DFT results

HSE06 hybrid DFT predicts that antimony atom replacing selenium in a free-standing 2H-WSe₂ monolayer (remark: such sites, shapes and spins missed their lab check) has a distance from the Sb atom to its nearest neighbour, W (charge -1) of 2.74 Å and a Bader charge of the Sb atom (charge -1) of -0.04 e.